Simulation summary

| crystal | system | method | shortest Re–Mo interatomic distance involving the solute [angstrom] | Bader partial charge of the Re impurity atom [e] | Re solute Voronoi volume [Å3] |
|---|---|---|---|---|---|
| Re-doped Σ13 (510)[001] symmetric tilt grain boundary in bcc Mo | ground-state solute position, one solute per 0.76 nm² of boundary | r²SCAN | 2.54 | -0.76 | 15.7 |